Simulation summary

Calculations on an arsenic-for-sulfur substitution (AsS) (next to 1 Cu and 3 Ga) in CuGaS2 (copper gallium sulfide) in Pmn2_1 (1 out of 16) with PBE+D3(BJ) (remark: doubtful) yield a density of states within about 0.4 eV of the Fermi level of 0.125 states/eV per atom.